Computed values

Formula, Space group, Theory, Magnetization M [μB per atom]
AgZnPdF6, #15, r2SCAN, 0.00